Computed values

Compound, Space group, Method, Computed band gap [eV]
PbBe9Cu8Pd2, P4/nmm, r²SCAN, 0.0
Ni5Li2O6, P-3m1, r2SCANh, 4.1
Cd4TeSeS2, I-42m, HSE06, 1.6
CsBOTe, R-3c, HSE06, 3.6
HgCu2GeTe2S2, Fmm2, HSE06, 0.4
CeAg2O3, C2/m, HSE06, 3.0
K5As4, C2/m, r2SCAN+rVV10, 0.0
Sr3Sb2O, P-62m, HSE06 with spin-orbit coupling, 0.0
Sr2C3, C2/m, HSE06, 1.2
AuTlS2, P4/mbm, r²SCAN, 0.1
AlY7GeSi7O28, P1, PBE0, 6.8
Ba2HgWO6, I4/m, HSE06, 3.4